Simulation summary

Calculations on Ag1 Al3 As2 Te2 (No. 115) with HSE yield a calculated widest DOS gap near the Fermi level EF of 1.572 eV and a calculated gap between the highest occupied and lowest unoccupied levels of 1.572 eV.

With r²SCAN, we obtain for As1 Se3 Tl3 (No. 160) a formation energy per atom of -0.4 eV atom⁻¹.